Calculated properties

Ca$_{2}$YAgSe$_{4}$ in Cmmm by DFT-HSE06 -> calculated electronic band gap 2.64 eV
CaC$_{6}$ in R$\bar{3}$m by PBEsol, fully quasi-harmonic -> fully quasi-harmonic average linear thermal expansivity at 300 K using the PBEsol functional 6.5 10⁻⁶/K
BiScO$_{4}$ in Cmmm, temperature: 300 by Boltzmann equation in PET-MAD, on a structure that the potential relaxed and DFT didn't -> relative coherence contribution to the lattice thermal conductivity at 300 K (BTE, machine-learned potential) 1 %, 4ph share of the total scattering rate of heat-carrying phonons at 300 K (phonon BTE with an ML potential) 5 %, phonon mean free path at which the normalized cumulative κ$_{L}$ reaches 0.5 (BTE with an MLFF, T = 300 K) 49.8 nm
BaSnH in Cmcm by DFT-r2SCAN -> electrical resistivity due to phonon scattering at 300 K along the least resistive direction 33.64 micro-ohm cm, ratio of the resistivity along the least conductive direction to that along the most conductive 5.05, phonon-limited resistivity at 77 K from the Ziman formula (r2SCAN) 14.69 micro-ohm cm, temperature coefficient of the phonon-limited resistivity at 300 K in r2SCAN 0.35 % per K, Drude mean free time of electrons at 300 K from the r2SCAN functional 8.0 fs, plasma energy ħω_p (r2SCAN) 3.06 eV